NaBO₂ (sodium metaborate) in Cmc2₁, uniaxially strained by -3% along [010] | DFT-PBEsol | softest optical mode frequency at q = 0 (negative if unstable) 54.69 cm-1
NiAu₂Zn in I4̄m2 | PBEsol+DMFT | calculated band gap 0.0 eV
Rb₂TiF₄Cl₂ in C2/m | DFT-r2SCAN | average volume per atom 21 Å3/atom
ordered In₀.₇₅Ga₀.₂₅As in P4̄m2 | BEEF-vdW (remark: without LO-TO splitting) | highest Γ-point phonon frequency 228 cm-1
Al2SbAs in P4/mmm | OFR2 | DOS near E_F (about ±0.4 eV) 0.443 states/eV per atom
AsPTe₃ in Cm | mBEEF (remark: doubtful: it includes the strain energy of another functional's geometry) | ΔH_f 0.1 eV per atom
CuCo2Al3 in P4/mmm, on the lattice of AgCo2Al3 | DFT (LDA) | DOS near E_F (about ±0.2 eV) 0.449 states/eV per atom
NiSnF6 in R-3, -1% uniaxial strain along [0001] | vdW-DF-C09 (remark: doubtful: it relaxed to a cell whose proportions differ from the given one's by over 8%) | softest optical mode frequency at q = 0 (negative if unstable) 147.2 cm-1
InSn₂Te₃ in P3̄m1 | DFT-PBEsol | DOS near E_F (about ±0.2 eV) 0.400 states/eV per atom | Drude ħω_p (rms average over x, y and z) 3.979 eV | in-plane Drude plasma frequency 3.842 eV | unscreened plasma frequency along c 4.239 eV | ρ × λ (directional average) 23.15 10⁻¹⁶ Ω m² | ρλ figure of merit for basal-plane transport 24.21 10⁻¹⁶ Ω m²
WMo2Ta in P4/mmm | DFT (LDA) | DOS near E_F (about ±0.2 eV) 0.454 states/eV per atom | Fermi velocity averaged over the Fermi surface 7.489 10⁵ m/s
La₂PdZnAs₂O₂ in P4̄m2, ε = +1.6% along [100], all other strain components zero | DFT-r2SCAN | softest optical mode frequency at q = 0 (negative if unstable) 47.79 cm-1
BaMgAg₂V₂O₈ in P3̄, uniaxially strained by +0.75% along [11̄00] | AM05 | calculated band gap 2.7 eV
NbMoSi₄ in C2/m, at 4.5 gigapascals | DFT-r2SCAN | DOS near E_F (about ±0.2 eV) 0.260 states/eV per atom
CsBrCl₂ (cesium bromodichloride) in R3̄m | vdW-DF-cx | Θ_D (elastic) 148.1 K
ordered HfS₀.₅Se₁.₅ in C2/m | rVV10 | ΔH_f -1.4 eV per atom
Mn₂FeIn in F4̄3m | MS-B86bl (remark: not the ground state) | calculated band gap 0.0 eV
CaAl₂C₂ in P3̄m1 | rSCAN | conduction-band effective mass 0.38 mₑ
ordered AuGaSe₁.₅S₀.₅ in Cm | DFT-r2SCAN | average volume per atom 26 Å3/atom
Ir₃CuAl₄ in P4/mmm | DFT-PBEsol | DOS near E_F (about ±0.2 eV) 0.220 states/eV per atom | modulus of rigidity (Hill average) 108.7 GPa | Hill Young's modulus E_H 278.3 GPa | elastic stiffness c11 350.9 GPa | elastic stiffness c12 140.9 GPa | elastic stiffness c13 159.7 GPa
S (elemental sulfur) in P3₂21, uniaxially strained by +1.5% along [0001] | r2SCAN+D3(BJ) | softest optical mode frequency at q = 0 (negative if unstable) 22.08 cm-1
ordered Hf₀.₅Zr₁.₅In in P3̄m1 | DFT-PBEsol | lattice parameter a 4.997 Å | lattice parameter c 5.957 Å | ρ_calc 8.788 g/cm³ | average nearest-neighbor distance 2.916 Å
B2 rhodium aluminide | DFT-r2SCAN (remark: doubtful: two programs disagree under PBEsol) | refractive index at 193 nm 2.926
BaMg₄Ga₂Si in P4/mmm | vdW-DF3-opt1 | average volume per atom 23 Å3/atom
L21 GdPd₂In, (001)-plane biaxial strain: +2% | PET-OMat-S (machine-learned potential) | softest optical mode frequency at q = 0 (negative if unstable) 49.59 cm-1